DFT results

the reaction Si2H6* → SiH3SiH2* + H* on Mo(321) precovered with 5.4 Si per nm², 1.11 nm² cell; optB88-vdW//rev-vdW-DF2 (remark: the same calculation in rev-vdW-DF2 missed its lab check on clean surfaces' barriers; a bond is so stretched that an adsorbate may be little more than its pieces); reverse activation barrier from the separately adsorbed products: 0.86 eV